crystal & space group & method & result \\
\hline
rhombohedral Ca$_2$YRh$_9$ & R-3m, rhombohedral & r2SCAN & Drude plasma energy ħΩ_p 3.40 eV; RMS Fermi velocity 3.00 ×10⁵ m/s; ρλ 14.6 ×10⁻¹⁶ Ω m²; lowest Drude plasma frequency 2.16 eV; highest plasma frequency ω$_p$ in any direction 3.88 eV; resistivity–mean free path product along the best axis 11.9 ×10⁻¹⁶ Ω m² \\
cubic Hf$_2$TcRu & Fm-3m, cubic & r2SCAN & Drude plasma energy ħΩ_p 6.22 eV; RMS Fermi velocity 7.21 ×10⁵ m/s; ρλ 9.96 ×10⁻¹⁶ Ω m² \\
monoclinic Ca$_3$Ga$_2$Sn$_4$ & C2/m, monoclinic & r2SCAN & Drude plasma energy ħΩ_p 3.14 eV; RMS Fermi velocity 5.31 ×10⁵ m/s; ρλ 27.8 ×10⁻¹⁶ Ω m²; lowest Drude plasma frequency 2.28 eV; highest plasma frequency ω$_p$ in any direction 3.97 eV; resistivity–mean free path product along the best axis 18.0 ×10⁻¹⁶ Ω m² \\
orthorhombic Sc$_3$RhGa$_2$AlSn$_2$ & Amm2, orthorhombic & r2SCAN & Drude plasma energy ħΩ_p 2.92 eV; RMS Fermi velocity 4.65 ×10⁵ m/s; ρλ 27.7 ×10⁻¹⁶ Ω m²; lowest Drude plasma frequency 2.91 eV; highest plasma frequency ω$_p$ in any direction 2.93 eV; resistivity–mean free path product along the best axis 24.5 ×10⁻¹⁶ Ω m² \\